Crystal; Case; Theory; Remark; ¹⁴N Fermi contact hyperfine constant [MHz]; Nitrogen-14 anisotropic hyperfine parameter (A∥ − a)/2 [MHz]
w-aluminum nitride; nearest-neighbor Zn_Al–Ge_Al pair, charge +1, spin 1/2, about C1 symmetry, nucleus: N with 3 Al at 1.90 Å and 1 Zn at 2.22 Å, with the most spin; r2SCAN on HSE06 geometries; in a test radical the isotropic part was over 25% off the all-electron value; 31.9; 25.7